Q: What does LAK on r2SCAN geometries give for an O atom (bonded to 2 In and 1 Ga; 2.55 Å from the defect) at an O vacancy holding one H (charge +1; as H on metal; the missing O was bonded to 1 In, 2 Ga and 1 Zn; nearest metals Ga at 2.0 Å, Zn at 2.1 Å, In at 2.3 Å, Ga at 2.4 Å and Ga at 3.4 Å) in amorphous indium gallium zinc oxide with an atomic ratio of In:Ga:Zn = 2:3:1 (remark: such values missed their lab check; a learned potential made the glass; includes a lasting rearrangement of the glass)?
A: The C_Q(¹⁷O) is 4.26 MHz.

Task: estimate the HSE06 on r2SCAN geometries result for an O atom (bonded to 3 Ga; 3.21 Å from the defect) at an O vacancy holding two H (charge 0; as two H on metals; the missing O was bonded to 2 In and 1 Ga; nearest metals Ga at 1.7 Å, In at 2.2 Å, In at 2.2 Å, In at 3.6 Å and Ga at 3.7 Å) in amorphous indium gallium oxide with an atomic In:Ga ratio of 1:1 (remark: such values missed their lab check; a learned potential made the glass).
Answer: C_Q(¹⁷O) 5.96 MHz

Task: estimate the LAK on r2SCAN geometries result for an O atom (bonded to 3 In; 2.97 Å from the defect) at an O vacancy (charge +2; the missing O was bonded to 2 In, 1 Ga and 1 Zn; nearest metals In at 2.1 Å, Ga at 2.4 Å, In at 2.7 Å, Zn at 2.7 Å and In at 3.5 Å) in amorphous indium gallium zinc oxide with an atomic ratio of In:Ga:Zn = 2:1:1 (remark: such values missed their lab check; a learned potential made the glass).
Answer: C_Q(¹⁷O) 4.41 MHz

Q: What does LAK on r2SCAN geometries give for an O atom (bonded to 1 In and 2 Ga; 2.38 Å from the defect) at interstitial H (charge -1; as a hydroxyl; nearest metals In at 2.6 Å, Ga at 2.6 Å, In at 2.6 Å, In at 2.6 Å and Ga at 2.9 Å) in amorphous indium gallium zinc oxide with an atomic ratio of In:Ga:Zn = 3:2:1 (remark: such values missed their lab check; a learned potential made the glass; it may ionize in a larger cell; metals trap two of the electrons, and in HSE06 such forms are almost never as stable as charge +1)?
A: The C_Q(¹⁷O) is 3.80 MHz.

Q: What does HSE06 on r2SCAN geometries give for an O atom (bonded to 3 Ga; 3.53 Å from the defect) at interstitial H (charge -1; as H on metal; nearest metals Ga at 1.5 Å, Ga at 2.7 Å, Ga at 2.8 Å, Ga at 2.9 Å and Ga at 3.1 Å) in amorphous In-Ga oxide (In:Ga = 1:5) (remark: such values missed their lab check; a learned potential made the glass; usually not the lowest form at this charge)?
A: The C_Q(¹⁷O) is 5.24 MHz.

Task: estimate the r2SCAN result for an O atom (bonded to 1 Ga and 2 Zn at 1.80 to 1.95 Å) in amorphous gallium zinc oxide with an atomic Ga:Zn ratio of 1:2 (defect-free, melt-quenched sample 4) (remark: such values missed their lab check; a learned potential made the glass).
Answer: C_Q(¹⁷O) 4.92 MHz and EFG asymmetry parameter η 0.29

Task: estimate the HSE06 on r2SCAN geometries result for an O atom (neighbours Ga at 1.82 Å (which has 5 O), Ga at 1.92 Å (5 O), Ga at 1.98 Å (5 O); 2.2 Å from the defect) at an O vacancy (charge 0; the missing O was bonded to 3 Ga; nearest metals Ga at 1.4 Å, Ga at 1.5 Å, Ga at 2.8 Å, Ga at 3.2 Å and Ga at 3.3 Å) in amorphous Ga2O3 (remark: such values missed their lab check; a learned potential made the glass; the sign means little, as η is near 1).
Answer: C_Q(¹⁷O) 2.67 MHz and EFG asymmetry parameter η 0.94

Q: What does HSE06 on r2SCAN geometries give for an O atom (bonded to 2 Ga and 1 Zn at 1.83 to 2.14 Å) in amorphous indium gallium zinc oxide with an atomic ratio of In:Ga:Zn = 2:1:3 (defect-free, melt-quenched sample 3) (remark: such values missed their lab check; a learned potential made the glass)?
A: The C_Q(¹⁷O) is 3.44 MHz.

Q: What does HSE06 on r2SCAN geometries give for an O atom (bonded to 2 In and 1 Ga; 2.80 Å from the defect) at interstitial H (charge -1; as H on metal; nearest metals In at 1.8 Å, In at 2.0 Å, Ga at 2.7 Å, In at 3.5 Å and In at 3.6 Å) in amorphous In-Ga oxide (In:Ga = 2:1) (remark: such values missed their lab check; a learned potential made the glass; usually not the lowest form at this charge; includes a lasting rearrangement of the glass)?
A: The C_Q(¹⁷O) is 4.08 MHz.

Task: estimate the HSE06 on r2SCAN geometries result for an O atom (bonded to 2 In and 2 Zn at 1.98 to 2.25 Å) in amorphous indium gallium zinc oxide with an atomic ratio of In:Ga:Zn = 5:1:6 (defect-free, melt-quenched sample 7) (remark: such values missed their lab check; a learned potential made the glass).
Answer: C_Q(¹⁷O) -1.44 MHz

Task: estimate the r2SCAN result for an O atom (bonded to 2 In and 2 Zn; 3.31 Å from the defect) at an O vacancy holding two H (charge +2; as one H on metal and a hydroxyl; the missing O was bonded to 3 In and 1 Zn; nearest metals Zn at 1.7 Å, In at 2.0 Å, In at 2.6 Å, In at 3.0 Å and In at 3.6 Å) in amorphous indium zinc oxide with an atomic In:Zn ratio of 1:3 (remark: such values missed their lab check; a learned potential made the glass; the sign means little, as η is near 1).
Answer: C_Q(¹⁷O) -2.43 MHz and EFG asymmetry parameter η 0.91

Q: What does LAK on r2SCAN geometries give for an O atom (bonded to 1 In, 1 Ga and 1 Zn; 2.58 Å from the defect) at interstitial H (charge -1; as H on metal; nearest metals Ga at 1.6 Å, Zn at 2.7 Å, Ga at 3.1 Å, Ga at 3.2 Å and Zn at 3.3 Å) in amorphous In-Ga-Zn oxide (In:Ga:Zn = 1:4:1) (remark: such values missed their lab check; a learned potential made the glass; usually not the lowest form at this charge)?
A: The C_Q(¹⁷O) is 5.57 MHz.

Q: What does HSE06 on r2SCAN geometries give for an O atom (of a hydroxyl; neighbours In at 2.09 Å (which has 5 O), In at 2.16 Å (6 O); H at 0.978 Å; 0.98 Å from the defect) at an O vacancy holding two H (charge +2; as one H on metal and a hydroxyl; the missing O was bonded to 2 In and 1 Zn; nearest metals Zn at 1.8 Å, In at 2.2 Å, In at 2.5 Å, In at 3.4 Å and In at 3.4 Å) in amorphous indium zinc oxide with an atomic In:Zn ratio of 5:1 (remark: such values missed their lab check; a learned potential made the glass)?
A: The C_Q(¹⁷O) is -5.71 MHz and the EFG asymmetry parameter η is 0.85.

Q: What does r2SCAN give for an O atom (bonded to 3 Ga; 3.24 Å from the defect) at interstitial H (charge -1; as a hydroxyl; nearest metals Zn at 2.3 Å, Ga at 2.3 Å, Ga at 2.4 Å, Ga at 2.7 Å and Ga at 3.0 Å) in amorphous gallium zinc oxide with an atomic Ga:Zn ratio of 5:1 (remark: such values missed their lab check; a learned potential made the glass; metals trap two of the electrons; includes a lasting rearrangement of the glass)?
A: The C_Q(¹⁷O) is 4.18 MHz and the EFG asymmetry parameter η is 0.53.

Q: What does HSE06 on r2SCAN geometries give for an O atom (bonded to 2 Ga and 1 Zn; 3.63 Å from the defect) at interstitial H (charge -1; as a hydroxyl; nearest metals In at 2.3 Å, Zn at 2.3 Å, Zn at 2.6 Å, In at 2.7 Å and In at 2.8 Å) in amorphous indium gallium zinc oxide with an atomic ratio of In:Ga:Zn = 3:1:1 (remark: such values missed their lab check; a learned potential made the glass; it may ionize in a larger cell; metals trap two of the electrons, and in HSE06 such forms are almost never as stable as charge +1)?
A: The C_Q(¹⁷O) is 4.23 MHz.

Task: estimate the r2SCAN result for an O atom (bonded to 1 In, 1 Ga and 1 Zn; to 1 In, 2 Ga and 1 Zn without the defect; 2.79 Å from the defect) at interstitial H (charge -1; as a hydroxyl; nearest metals Ga at 2.4 Å, Ga at 2.6 Å, Ga at 2.6 Å, Zn at 2.7 Å and Zn at 2.8 Å) in amorphous In-Ga-Zn oxide (In:Ga:Zn = 1:1:4) (remark: such values missed their lab check; a learned potential made the glass; it may ionize in a larger cell; metals trap two of the electrons, and in HSE06 such forms are almost never as stable as charge +1; includes a lasting rearrangement of the glass; the sign means little, as η is near 1).
Answer: C_Q(¹⁷O) 4.01 MHz and EFG asymmetry parameter η 0.95

Task: estimate the HSE06 on r2SCAN geometries result for an O atom (bonded to 3 Ga at 1.86 to 1.92 Å) in amorphous gallium zinc oxide with an atomic Ga:Zn ratio of 2:1 (defect-free, melt-quenched sample 8) (remark: such values missed their lab check; a learned potential made the glass).
Answer: C_Q(¹⁷O) 6.46 MHz

Task: estimate the LAK on r2SCAN geometries result for an O atom (bonded to 1 In, 2 Ga and 1 Zn; to 1 In, 1 Ga and 1 Zn without the defect; 3.27 Å from the defect) at an O vacancy holding one H (charge +1; as H on metal; the missing O was bonded to 2 Ga and 1 Zn; nearest metals Ga at 1.8 Å, Zn at 2.0 Å, Ga at 2.8 Å, Zn at 3.3 Å and Ga at 3.5 Å) in amorphous In-Ga-Zn oxide (In:Ga:Zn = 1:3:2) (remark: such values missed their lab check; a learned potential made the glass; includes a lasting rearrangement of the glass; the sign means little, as η is near 1).
Answer: C_Q(¹⁷O) 2.25 MHz

Task: estimate the r2SCAN result for an O atom (bonded to 2 In, 1 Ga and 1 Zn; 2.57 Å from the defect) at an O vacancy with one H 2.7 Å away (charge -1; as H on metal; the missing O was bonded to 1 In and 2 Zn; the metals nearest to the vacant site are Zn at 1.2 Å, Zn at 1.8 Å, In at 2.3 Å, Ga at 2.9 Å and Ga at 2.9 Å) in amorphous InGaZnO4 (remark: such values missed their lab check; a learned potential made the glass; metals trap two of the electrons, and in HSE06 such forms are almost never as stable as charge +1).
Answer: C_Q(¹⁷O) -2.42 MHz and EFG asymmetry parameter η 0.34

Task: estimate the r2SCAN result for an O atom (bonded to 4 In; 3.97 Å from the defect) at an O vacancy holding two H (charge 0; as two H on metals; the missing O was bonded to 3 In; nearest metals In at 2.1 Å, In at 2.2 Å, In at 2.2 Å, In at 3.0 Å and In at 3.4 Å) in amorphous indium gallium zinc oxide with an atomic ratio of In:Ga:Zn = 4:1:1 (remark: such values missed their lab check; a learned potential made the glass).
Answer: C_Q(¹⁷O) 2.90 MHz and EFG asymmetry parameter η 0.84

Q: What does HSE06 on r2SCAN geometries give for an O atom (of a hydroxyl; neighbours In at 2.21 Å (which has 6 O), In at 2.30 Å (5 O), In at 2.37 Å (6 O); H at 0.970 Å; 0.97 Å from the defect) at interstitial H (charge +1; as a hydroxyl; nearest metals In at 2.6 Å, In at 2.6 Å, In at 2.9 Å, In at 3.4 Å and In at 3.5 Å) in amorphous indium zinc oxide with an atomic In:Zn ratio of 2:1 (remark: such values missed their lab check; a learned potential made the glass)?
A: The C_Q(¹⁷O) is -5.99 MHz and the EFG asymmetry parameter η is 0.81.

Q: What does HSE06 on r2SCAN geometries give for an O atom (bonded to 4 In at 2.09 to 2.29 Å) in amorphous indium gallium oxide with an atomic In:Ga ratio of 3:1 (defect-free, melt-quenched sample 5) (remark: such values missed their lab check; a learned potential made the glass)?
A: The C_Q(¹⁷O) is -1.54 MHz.

Q: What does LAK on r2SCAN geometries give for an O atom (bonded to 1 In and 3 Zn; 3.08 Å from the defect) at an O vacancy holding one H (charge -1; as H on metal; the missing O was bonded to 3 In and 1 Zn; nearest metals In at 2.2 Å, In at 2.2 Å, Zn at 2.3 Å, In at 2.3 Å and In at 3.1 Å) in amorphous indium zinc oxide with an atomic In:Zn ratio of 1:2 (remark: such values missed their lab check; a learned potential made the glass; it may ionize in a larger cell; metals trap two of the electrons, and in HSE06 such forms are almost never as stable as charge +1)?
A: The C_Q(¹⁷O) is -2.25 MHz.

Q: What does r2SCAN give for an O atom (bonded to 1 In and 2 Ga at 1.84 to 2.09 Å) in amorphous indium gallium oxide with an atomic In:Ga ratio of 1:2 (defect-free, melt-quenched sample 4) (remark: such values missed their lab check; a learned potential made the glass)?
A: The C_Q(¹⁷O) is 4.87 MHz and the EFG asymmetry parameter η is 0.54.

Q: What does HSE06 on r2SCAN geometries give for an O atom (bonded to 1 Ga and 2 Zn at 1.82 to 1.94 Å) in amorphous indium gallium zinc oxide with an atomic ratio of In:Ga:Zn = 1:1:2 (defect-free, melt-quenched sample 7) (remark: such values missed their lab check; a learned potential made the glass)?
A: The C_Q(¹⁷O) is 5.67 MHz.

Task: estimate the r2SCAN result for an O atom (bonded to 2 In and 1 Ga at 1.85 to 2.24 Å) in amorphous indium gallium zinc oxide with an atomic ratio of In:Ga:Zn = 10:1:1 (defect-free, melt-quenched sample 5) (remark: such values missed their lab check; a learned potential made the glass).
Answer: C_Q(¹⁷O) -2.93 MHz and EFG asymmetry parameter η 0.81

Q: What does r2SCAN give for an O atom (bonded to 4 Zn; 3.19 Å from the defect) at an O vacancy holding two H (charge +2; as one H on metal and a hydroxyl; the missing O was bonded to 2 In and 2 Zn; nearest metals Zn at 1.9 Å, Zn at 1.9 Å, In at 2.6 Å, In at 2.9 Å and Zn at 3.3 Å) in amorphous indium zinc oxide with an atomic In:Zn ratio of 1:5 (remark: such values missed their lab check; a learned potential made the glass)?
A: The C_Q(¹⁷O) is -1.04 MHz and the EFG asymmetry parameter η is 0.48.

Q: What does r2SCAN give for an O atom (bonded to 4 Zn at 1.94 to 2.03 Å) in amorphous indium zinc oxide with an atomic In:Zn ratio of 1:1 (defect-free, melt-quenched sample 6) (remark: such values missed their lab check; a learned potential made the glass)?
A: The C_Q(¹⁷O) is 2.83 MHz and the EFG asymmetry parameter η is 0.40.

Task: estimate the HSE06 on r2SCAN geometries result for an O atom (bonded to 4 Zn; 3.87 Å from the defect) at an O vacancy holding two H (charge +2; as one H on metal and a hydroxyl; the missing O was bonded to 4 Zn; nearest metals Zn at 1.9 Å, Zn at 2.0 Å, Zn at 2.4 Å, Zn at 2.7 Å and Zn at 3.5 Å) in amorphous Ga-Zn oxide (Ga:Zn = 1:5) (remark: such values missed their lab check; a learned potential made the glass).
Answer: C_Q(¹⁷O) -2.76 MHz

Task: estimate the LAK on r2SCAN geometries result for an O atom (bonded to 1 In, 1 Ga and 2 Zn; 3.21 Å from the defect) at an O vacancy (charge 0; the missing O was bonded to 2 Ga and 1 Zn; nearest metals Ga at 1.0 Å, Ga at 2.0 Å, Zn at 2.4 Å, Zn at 3.1 Å and Zn at 3.6 Å) in amorphous indium gallium zinc oxide with an atomic ratio of In:Ga:Zn = 1:3:6 (remark: such values missed their lab check; a learned potential made the glass; the sign means little, as η is near 1).
Answer: C_Q(¹⁷O) -2.60 MHz

Q: What does HSE06 on r2SCAN geometries give for an O atom (neighbours Ga at 1.83 Å (which has 4 O), Ga at 1.87 Å (4 O), Ga at 2.18 Å (6 O); 2.01 Å from the defect) at an O vacancy (charge +2; the missing O was bonded to 2 Ga and 1 Zn; nearest metals Zn at 1.6 Å, Ga at 2.2 Å, Ga at 2.6 Å, Zn at 3.2 Å and Ga at 3.3 Å) in amorphous gallium zinc oxide with an atomic Ga:Zn ratio of 1:1 (remark: such values missed their lab check; a learned potential made the glass; includes a lasting rearrangement of the glass)?
A: The C_Q(¹⁷O) is 5.05 MHz and the EFG asymmetry parameter η is 0.76.